Simulation summary

- Be2Si3CN4 (P-4m2): hybrid DFT (HSE06) formation enthalpy -1.07 eV per atom
- CdHfN2 (No. 166): hybrid DFT (HSE06) calculated lowest direct bandgap 3.37 eV, bandgap calculated with spin–orbit coupling (SOC) 2.83 eV
- CoAl7O12 (R-3): hybrid DFT (HSE06) calculated energy gap 4.85 eV
- Ni5Ga2Al (No. 65), (001) facet, spin-paired calculation: DFT (r2SCAN) surface energy γ 2.10 J/m²
- Rb5AgPu6Cl36 (No. 146): r²SCAN+U mean atomic volume 33.8 Å³ per atom
- TiSnWO7 (No. 14): G₀W₀@r²SCAN one-shot GW band gap 3.04 eV
- LiAsO3 (No. 15): HSEsol calculated energy gap 5.47 eV
- Sc2Zr3CoNi4Sn5 (C2), (001) surface: DFT (r2SCAN) surface energy γ 1.76 J/m²
- La7Cu8GaO16 (No. 12): r²SCANh formation enthalpy -2.35 eV per atom
- Ti6TaPd9 (No. 129): DFT (r2SCAN) mean atomic volume 15.6 Å³ per atom
- corundum-type In2O3 (No. 167): hybrid DFT (HSE06) calculated energy gap 2.73 eV [experiment: band gap 3.0 eV (corundum type, approximate)]
- LaTa8C8 (No. 65): DFT (r2SCAN) mean atomic volume 14.1 Å³ per atom
- LiBiO3 (No. 148), (0001) facet, slab: large: the study of adsorption in HSE06 (starting from r²SCAN's structures) OH adsorption energy (HSE06) 2.58 eV
- HfZr2CTe (No. 63): DFT (r2SCAN) rigidity modulus 76 GPa, Young's modulus 191 GPa
- TmAgS2 (P-421m): DFT (r2SCAN) ρ 6.72 g/cm^3
- ordered TlAlW1.5Mo0.5O8 (No. 156): r²SCAN+rVV10 B_0 51 GPa
- brunogeierite (Fe2GeO4): hybrid DFT (HSE06) calculated energy gap 2.17 eV [experiment: optical gap 2.3 eV (spinel, single crystal, approximate, optical absorption edge)]
- LiMg2Pt (Fm-3m): DFT (r2SCAN) B_0 77 GPa
- Ba5YO6 (No. 12): r²SCAN+rVV10 rigidity modulus 43 GPa, Young's modulus 111 GPa
- Ag15Au2Ir15S32 (No. 12): r²SCANh formation enthalpy -0.42 eV per atom
- Y2Co3Si6 (No. 164), isolated Ga solute atom: DFT (r2SCAN) volume change per Ga solute atom 3.0 Å^3
- Hf2Zn2GeSi (Pmn21): DFT (r2SCAN) formation enthalpy -0.47 eV per atom
- Li3La(CN2)3 (R3c): hybrid DFT (HSE06) calculated lowest direct bandgap 4.90 eV
- Sc2In2Hf2N3 (P-3m1): DFT (r2SCAN) mean atomic volume 15.2 Å³ per atom